BiSbSeTe2, ultrathin sheet | PET-MAD-S 1.6 (machine-learned potential) | formation energy per atom: -0.26 eV atom⁻¹
Tb4CoZn4Ge6 (space group Cmc21) | PBE | mean atomic volume: 20.2 Å^3/atom
Al3Se2S, ultrathin sheet | PBEsol (remark: doubtful) | ionisation energy: 5.63 eV
trigonal NbMoS2Se2 (space group P3m1), -1.6% isotropic strain within the (0001) plane | GFN1-xTB (tight binding) | N(E) within ~0.2 eV of EF: 0.750 states/eV per atom | strain energy per atom: 4.081 meV per atom | mean in-plane normal stress in the tension-positive convention: -2.459 GPa